First-principles data

* tetragonal CrPt4CoP [P4/mmm, #123]: PET-OMat-S (machine-learned potential) arithmetic mean of the Voigt and Reuss shear moduli 76.33 GPa, Young's modulus (Voigt–Reuss–Hill average) 201.4 GPa, c11 288.2 GPa, c12 186.0 GPa, c13 117.9 GPa, c33 268.3 GPa
* monoclinic TaNbIr10 [C2/m, #12]: r2SCAN+SOC (remark: doubtful: it includes the strain energy of another functional's geometry) heat of formation -0.4 eV atom⁻¹
* cubic RuVCoGa [F-43m, #216], on the lattice of RuFeCoGa: r2SCAN+rVV10 average DOS within approximately ±0.2 eV of the Fermi level 0.589 states/eV per atom, avg. Fermi velocity v_F 2.429 10⁵ m/s, near-E_F spin polarization 92.62 %, largest atomic spin magnetic moment 1.099 μB
* monoclinic Hf2PdNiSi4 [Pm, #6]: r2SCAN lattice parameter a 6.020 Å, unit cell dimension b 3.033 Å, cell parameter along the c axis 6.807 Å, density ρ 8.476 g/cm^3, ⟨d_NN⟩ 2.486 Å, angle between the a and c axes of the conventional cell 90.22 deg
* cubic V6AgAu [Pm-3, #200]: MS2 (remark: doubtful: it includes the strain energy of another functional's geometry) heat of formation 0.1 eV atom⁻¹
* trigonal Co2Ga2Se5 [P-3m1, #164], at 4.5 GPa: HSE06+SOC net magnetic moment μ 0.2 Bohr magnetons per atom
* Fe2Au6Li [C2/m]: PBEsol average volume per atom 15 Å³ per atom
* Sr2BiTaO6 [Fm-3m]: r2SCAN average volume per atom 15 Å³ per atom
* cubic FeGa [Pm-3m, #221]: PBEsol heat of formation -0.1 eV atom⁻¹
* WNi4 [I4/m]: r2SCAN lattice parameter a 5.684 Å, cell parameter along the c axis 3.515 Å, density ρ 12.24 g/cm^3, ⟨d_NN⟩ 2.509 Å; vs lab value: a = 5.73 Å (tI10)
* Bi2O2ClBr, sheet, -2% biaxial strain in its plane: PBEsol theoretical band-gap energy 2.7 eV
* FeSi [P21/c]: SOGGA average DOS within approximately ±0.2 eV of the Fermi level 0.889 states/eV per atom, near-E_F spin polarization -21.05 %, largest atomic spin magnetic moment 0.800 μB